| Crystal | Symmetry | Method | Average distance d_avg from K to the 6 nearest atoms [Å] | Average distance d_avg from Na to the 6 nearest atoms [Å] |
|---|---|---|---|---|
| Cs2 I6 K3 Na1 | Cm, monoclinic | r2SCAN | 3.551 | 3.377 |